Simulation summary

According to GGA-PBE, the (100) facet of Mg-Zr-Ti-Bi compound MgZr₂TiBi₂ in Immm (8.3 Å thick) has a surface energy σ of 0.89 J/m².